Calculated properties

## InGa3P2As2 [Cm]
LAK results
remark: doubtful: it includes the strain energy of another functional's geometry
heat of formation: -0.46 eV per atom

## monoclinic GeBiGaTe4 [C2/m, no. 12], freestanding sheet, 1 layer
r2SCAN+rVV10 results
heat of formation: -0.11 eV per atom